Simulation summary

Q: What does rev-vdW-DF2 give for CoCp adsorbed on Si-terminated CoSi2(111)?
A: The nearest-neighbour Co_ads–Si_surf distance is 2.48 Å, the shortest Co_ads–Co_surf distance is 2.73 Å, the largest Co-C bond length inside the adsorbate is 2.09 Å and the length of the C–C bond in the adsorbed state is 1.43 Å.

Task: estimate the rev-vdW-DF2 result for Co(tmeda)Cl adsorbed on Co/Si-terminated CoSi(100) precovered with 15.4 Si per nm² (1.56 nm² cell, tmeda: tetramethylethylenediamine) (remark: the surface itself rearranges; an adsorbed state may be short-lived; the layer is metastable).
Answer: nearest-neighbour Co_ads–Si_surf distance 2.21 Å, largest Co-N bond length inside the adsorbate 2.21 Å, largest C-N bond length inside the adsorbate 1.49 Å, length of the C–C bond in the adsorbed state 1.51 Å and adsorbate Co–Cl bond length 2.34 Å